{"compound": "SnP", "space_group": "I4mm", "method": "linear response in r2SCAN", "dimensionless e-ph coupling constant": 0.37}
{"compound": "rubidium phosphide (Rb2P3)", "space_group": "Fmmm, orthorhombic", "method": "r2SCAN+rVV10, with polar phonons by Feynman's polaron", "Fröhlich polaron mass for electrons [mₑ]": 0.805, "phonon-renormalized hole mass (Fröhlich polaron) [mₑ]": 1.136}
{"compound": "TlSCN", "space_group": "Pbcm, orthorhombic", "method": "r2SCAN+rVV10", "lowest optical phonon frequency ω_opt(Γ) [cm^-1]": 28, "highest Γ-point phonon frequency including LO–TO splitting [cm^-1]": 2075}
{"compound": "TaOBr2", "space_group": "C2/m, monoclinic", "method": "r2SCAN+rVV10", "total magnetic moment per atom [μB per atom]": 0.00}
{"compound": "Mn2Ba2SbAsF2", "space_group": "Pmma, orthorhombic", "method": "DFT-r2SCAN", "atomic volume [Å³ per atom]": 23.4}
{"compound": "Li12Zn3Al3Sn2", "space_group": "Imm2", "system": "wavelength: 800, thickness: 10", "method": "PBEsol, from the optical spectrum", "ωp,intra [eV]": 4.87}
{"compound": "Sc2CSb", "space_group": "P63/mmc", "method": "a learned potential, quasi-harmonic to first order, on a structure that the potential relaxed and DFT didn't", "orientationally averaged coefficient of linear thermal expansion α at room temperature from a machine-learned interatomic potential [ppm/K]": 11.0, "MLIP-predicted mean CLTE, 300 K to 1000 K [ppm/K]": 11.9, "Grüneisen γ (300 K, ML potential)": 1.77, "thermal pressure coefficient at room temperature from a machine-learning potential [MPa/K]": 3.53, "αa(300 K) from a machine-learned interatomic potential [ppm/K]": 11.0, "linear thermal expansion coefficient along the b axis at room temperature from a machine-learned potential [ppm/K]": 11.0}
{"compound": "BiTeO3F", "space_group": "P21/m, monoclinic", "method": "DFT-r2SCAN", "maximum zone-center phonon frequency without the nonanalytic correction [cm^-1]": 802, "position of the strongest Raman peak between 120 and 400 cm⁻¹ [cm^-1]": 282, "Raman efficiency of the most intense line between 120 and 400 cm⁻¹ [10⁻⁹ per cm and steradian]": 161.3, "differential Raman cross-section per unit volume summed over all non-LO lines between 120 and 400 cm⁻¹ [10⁻⁹ per cm and steradian]": 593.3, "peak area of the strongest Raman mode in the 120–400 cm⁻¹ region normalized to the area of the entire spectrum [%]": 11}
{"compound": "LiZnI7", "space_group": "P1", "method": "DFT-r2SCAN", "atomic volume [Å³ per atom]": 41.2}
{"compound": "barium bismuth antimonide (Ba2BiSb2)", "space_group": "Immm, orthorhombic", "method": "DFT-PBEsol", "total magnetic moment per atom [μB per atom]": 0.00}
{"compound": "scandium selenide (Sc2Se3)", "space_group": "R-3m, rhombohedral", "method": "DFT-HSE06", "calculated Eg^dir [eV]": 2.80, "experiment": "Sc2Se3 (Fddd): band gap 2.13 eV"}
{"compound": "intermetallic LiCaCd", "space_group": "Pnma, orthorhombic", "method": "DFT-r2SCAN", "fraction of incident solar radiation absorbed by a flat surface [%]": 20, "−ε′/ε″ (350 nm)": 0.80, "reflectivity at 350 nm [%]": 43, "daylight transmittance at a film thickness of 10 nm [%]": 49, "reflectance contrast between polarisations at 350 nm [points]": 33, "middle principal plasma frequency normalised by the highest": 0.90}
{"compound": "mercury hafnium chloride (Hg3HfCl6)", "space_group": "P-1, triclinic", "method": "rev-vdW-DF2", "total magnetic moment per atom [μB per atom]": 0.00}
{"compound": "intermetallic Yb3LuPd4", "space_group": "Im-3m, cubic", "method": "PBEsol, Reuss's bound at 300 K", "PBEsol Reuss bulk modulus KR at room temperature [GPa]": 85}
{"compound": "mercury molybdenum oxide (Hg2MoO4)", "space_group": "P2/c, monoclinic", "method": "DFT-r2SCAN", "atomic volume [Å³ per atom]": 19.3}
{"compound": "cadmium gallium oxide (CdGa2O4)", "space_group": "Cmcm, orthorhombic", "method": "DFT-r2SCAN", "total magnetic moment per atom [μB per atom]": 0.00}
{"compound": "SnOF2", "space_group": "Imma, orthorhombic", "method": "rev-vdW-DF2", "density [g/cc]": 4.80, "energy relative to competing phases [meV per atom]": 61, "experiment": "SnOF2 (cubic): density 4.77 g/cm³"}
{"compound": "manganese tin telluride (Mn3SnTe4)", "space_group": "R-3m, rhombohedral", "method": "r2SCAN+rVV10", "maximum on-site magnetic moment [μB]": 4.39, "magnetization [T]": 0.00, "ferromagnetic stabilization energy relative to the lowest competing magnetic order [meV per magnetic atom]": -100}
{"compound": "CaPoO3", "space_group": "R3c, rhombohedral", "method": "DFT-HSE06", "enthalpy of formation [eV/atom]": -1.78}
{"compound": "potassium silver iodide (KAgI2)", "space_group": "Cmc21, orthorhombic", "method": "DFT-PBEsol", "density [g/cc]": 4.52}
{"compound": "molybdenum nitride (Mo2N)", "space_group": "P63/mmc, hexagonal", "method": "DFT-PBEsol", "density [g/cc]": 9.65, "density of states at the Fermi level [per eV per atom]": 0.86, "experiment": "Mo2N (fcc, Fm-3m): density 9.46 g/cm³"}
{"compound": "alpha-TeO2", "method": "r2SCAN+rVV10", "static dielectric constant κ": 21.9, "experiment": "static permittivity 23.4 (single crystal, 298 K)"}
{"compound": "SbTe", "space_group": "P-3m1, trigonal", "method": "DFT-r2SCAN", "width of the hyperbolic energy window [eV]": 0.00, "C*ab": 2, "CIE L*": 90, "colour coordinate a*": -1, "yellowness (b*)": -2, "fraction of incident solar radiation absorbed by a flat surface [%]": 28}
{"compound": "rubidium rhodium phosphide (RbRh2P2)", "space_group": "I4/mmm, tetragonal", "method": "DFT-r2SCAN", "ρph(300 K) along the best-conducting direction (r2SCAN) [μΩ·cm]": 13.85, "resistivity ratio of the least conductive to the most conductive direction at the r2SCAN level": 20.75, "r2SCAN electron-phonon resistivity at 77 K in the Ziman approximation [μΩ·cm]": 2.43, "temperature coefficient of resistivity (TCR) due to electron-phonon scattering at room temperature, calculated with r2SCAN [% per K]": 0.39, "Drude momentum relaxation time at room temperature calculated with r²SCAN [fs]": 20.4, "Drude plasma frequency calculated with r2SCAN [eV]": 3.44}